cobalt ruthenium palladium silicide (CoRu₃Pd₄Si₄) (I4̄2m) was studied in HSE12s, where its net moment equals 0.41 μB/atom.
SrPtSn (P4/nmm) was studied in DFT-LDA, where its computed band gap equals 0.00 eV.
titanium molybdenum aluminum carbide (Ti₂MoAlC₂) (P3m1) was studied in GGA-PBEsol, where its elastic constant C33 equals 323.4 GPa, its elastic constant C44 equals 149.0 GPa, its Poisson's ratio (Hill average) equals 0.202, its longitudinal speed of sound in a polycrystal equals 8.278 km/s, its transverse speed of sound in a polycrystal equals 5.058 km/s and its elastic Debye temperature equals 721.7 K.
Within N12, the Ir-Ag compound IrAg₅ (Cmmm) is found to have an energy of formation of 0.25 eV/atom.
Rb₃TeF (Pm3̄m) (ε_biax = +3% in the (001) plane) was studied in HSE06 hybrid DFT (remark: without LO-TO splitting), where its top optical phonon equals 194 cm-1.
Ti₅MoC₃N₃ (P3m1) was studied in r2SCAN meta-GGA, where its energy of formation equals -1.31 eV/atom.
Within MACE-MPA-0 (machine-learned potential), barium cobalt oxide (Ba₃CoO₆) (C2/m) (same cell size and shape as Ba₃IrO₆) is found to have a lowest optical phonon at the zone centre (negative if imaginary) of 72.89 cm⁻¹.
Cs2SrF4 (I4/mmm) (-1% biaxial strain in the (001) plane) was studied in HSE06 hybrid DFT, where its lowest optical phonon at the zone centre (negative if imaginary) equals 35.40 cm⁻¹.
Within DFT-LDA, NiGeO₃ (R3c) (remark: not the ground state) is found to have a largest spin moment on one atom of 1.503 μB.
Within GGA-PBEsol, Ga₂Al₄P₃Sb₃ (P3m1) (remark: doubtful) is found to have a lattice thermal conductivity along the c axis at 300 K of 7.836 W/(m K).
Within r2SCAN meta-GGA, GaAl4N2As3 (R3m) (+0.75% biaxial strain in the (0001) plane) is found to have a density of states within about 0.2 eV of the Fermi level of 0.037 states/eV per atom, an energy relative to the unstrained cell of 1.187 meV/atom and a mean in-plane stress, positive in tension of 1.452 GPa.
Within PET-MAD-S 1.6 (machine-learned potential), Hf3ZrGeSi (C2) is found to have a transverse speed of sound in a polycrystal of 2.784 km/s and an elastic Debye temperature of 343.4 K.